{"formula": "AlLaBaO4", "sg": "P2_12_12_1, no. 19", "xc": "hybrid DFT (HSE06)", "calculated band gap [eV]": 6.07}
{"formula": "C6H4CaN2O5", "sg": "P21/c", "xc": "hybrid DFT (HSE06)", "calculated band gap [eV]": 4.15}